Simulation summary

| compound | symmetry | case | method | remark | ²⁹Si isotropic hyperfine coupling constant [MHz] | b(²⁹Si) (A∥ = a + 2b) [MHz] |
|---|---|---|---|---|---|---|
| diamond cubic Si | Fd-3m | Ag on Si's site, charge -2, spin 1/2, about C1 symmetry, nucleus: Si with 4 Si at 2.36 to 2.37 Å, 5.84 Å from the atom with the most spin | r2SCAN on HSE06 geometries | rough, as it's sensitive to the k-mesh; the isotropic part lacks core polarization | -22.7 | -3.42 |